With DFT-r2SCAN, we obtain for a substitutional potassium impurity at the silicon site in 4H-silicon carbide (substitutional site 2a, coordination number 4 with C ligands, mean bond length at the site 1.88 Å) (remark: the spin is unsure) a number of unpaired electrons (q = 0) of 3, a number of unpaired electrons (q = -1) of 2, a number of unpaired electrons (q = -2) of 1, a number of unpaired electrons (q = -3) of 0.0, a K site-projected magnetic moment inside the PAW augmentation sphere, defect charge 0 of 0.22 μB and a K site-projected magnetic moment inside the PAW augmentation sphere, defect charge -1 of 0.15 μB.
With r2SCAN+rVV10, we obtain for one H2 molecule in glassy Si$_2$N$_2$O (saddle point at the diffusion bottleneck in one simulation cell, ring of 7 Si + 5 N + 2 O, center 1.96 Å from the nearest unperturbed host atom, closest contact d(H–O) = 1.99 Å) (remark: a learned potential made the glass) a harmonic vibrational frequency of the guest's highest mode with the glass atoms frozen of 4190 cm-1, a 2nd highest harmonic vibrational wavenumber of the guest in the rigid glass of 1020 cm-1, a harmonic vibrational frequency of the guest's 3rd highest mode with the glass atoms frozen of 900 cm-1, a 4th highest harmonic normal-mode frequency of the gas species with the glass network fixed of 780 cm-1 and a 5th highest harmonic normal-mode frequency of the gas species with the glass network fixed of 470 cm-1.